Simulation summary

At the transition-state theory on rev-vdW-DF2//r2SCAN+rVV10 level, HfI4 adsorbed on a full inhibitor layer of butylphosphonic acid (bound by BuPO3H2 + OH* → PC4H10O3* + H2O; 3.4 per nm²) on amorphous SiO₂ with 4.1×10¹⁴ OH/cm² (cell footprint 1.45 nm², gas pressure set to 10 Pa) (remark: not checked against measurements; one patch of a glass that a learned potential made; the slab has a lower form; with estimated vibrations) shows a log10 of the equilibrium fractional coverage by the intact molecule, ignoring reactions (250 °C) of -2.3.
According to transition-state theory on HSE06-D3(BJ)//r2SCAN+rVV10, (cyclopentadienyl)tris(dimethylamido)hafnium adsorbed on a full inhibitor layer of 1,2,4-triazole (bound by triazole + NH2* → C2H2N3* + NH3; 3.4 per nm²) on a-Si₃N₄ surface bearing 4.3 NH₂ groups and 4.3 NH groups per nm² (cell footprint 1.16 nm², gas pressure set to 10 Pa) (remark: not checked against measurements; one patch of a glass that a learned potential made; the slab has a lower form; with estimated vibrations) has a log10 of the equilibrium fractional coverage by the intact molecule, ignoring reactions (250 °C) of -9.6.
According to transition-state theory on r2SCAN+rVV10, hexamethyldisilazane adsorbed on pristine W(110) (cell footprint 1.13 nm², gas pressure set to 10 Pa) has a log10 of the equilibrium fractional coverage by the intact molecule, ignoring reactions (250 °C) of -5.6.
According to transition-state theory on optB88-vdW//r2SCAN+rVV10, (cyclopentadienyl)tris(dimethylamido)hafnium adsorbed on pristine Ru(0001) (cell footprint 1.01 nm², gas pressure set to 10 Pa) (remark: not checked against measurements; crowded by its periodic images) has a log10 of the equilibrium fractional coverage by the intact molecule, ignoring reactions (250 °C) of 0.0.